1. NH2/NH-terminated amorphous Si3N4 (4.3 NH2/nm², 4.3 NH/nm²), reaction N-H* + SiH3(NSi2H6) → N-SiH3* + disilazane, 1.16 nm² cell: r²SCAN+rVV10 (remark: this method missed its lab check on barriers; its edge-sharing tetrahedra may be unusually reactive; one patch of a glass that a learned potential made; the slab has a lower form) activation barrier from the adsorbed state 1.01 eV, E_TS − E(separated reactants) 0.32 eV
2. amorphous TiO2 with 4.1 OH/nm², reaction O-H* + HfCp2Me2 → O-Hf(C5H5)2Me* + CH4 (HfCp2Me2 = bis(cyclopentadienyl)dimethylhafnium), 1.46 nm² cell: rev-vdW-DF2//r²SCAN+rVV10 (remark: r2SCAN+rVV10 missed its lab check on barriers; one patch of a glass that a learned potential made) activation barrier from the adsorbed state 0.26 eV, E_TS − E(separated reactants) -0.65 eV